{"formula": "Bi2CoTi4(101)", "sg": "I4/mcm, no. 140", "case": "8.7 Å film", "xc": "HSE06 hybrid DFT", "DOS within ~0.2 eV of E_F [states/eV per atom]": 0.523}
{"formula": "Ga2Ti6C", "sg": "Fm-3m, no. 225", "case": "substitutional zinc on the gallium site (ZnGa), 1 in 8", "xc": "HSE06 hybrid DFT", "DOS within ~0.4 eV of E_F [states/eV per atom]": 0.620, "spin polarisation near the Fermi level [%]": -9.42, "total magnetic moment per cell [μB]": 13.87, "largest local magnetic moment (spin contribution) [μB]": 0.356}